Calculated properties

* orthorhombic W3NbSe8 (Pmm2), I-for-Se substitution (site 2 of 4), 1 in 16: LAK density of states N(E) averaged over approximately E_F ± 0.4 eV 0.254 states/eV per atom